compound	symmetry	case	functional	remark	result
L12 MnPt3	Pm-3m	Li substituting for Pt, 1 in 24	HSE	doubtful: the cells may be in different spin or electronic states, so their differences needn't come from the stated change	total magnetic moment per cell 37.85 μB
Au4HfSc (010) surface	C2/m	film thickness 3.5 Å	r²SCAN	-	work function φ 4.24 eV
Zn3Sr3SiGe2	R32	-	HSE	-	calculated bandgap 0.00 eV
ZrIn2Al	I4/mmm	Si substituting for Al, 1 in 9	PET-OMat-S (machine-learned potential)	-	substitutional energy 0.24 eV
Cr2TiTe2S4	Cm	-	HSE	-	largest atomic spin magnetic moment 2.974 μB
Zn2Mg2CsAs3	P-4m2	Cs_i^×, 32 atoms per supercell, pure elements as reference	PET-OMat-S (machine-learned potential)	-	formation enthalpy 4.83 eV
SnInAg5	P4/mmm	Sb_Sn, 1 in every 4 substituted	GGA-PBEsol	doubtful	substitutional energy 0.04 eV
Al3ZnRu2	P4/mmm	Mg_Zn, 1 in every 4 substituted	r²SCAN	-	substitutional energy 0.39 eV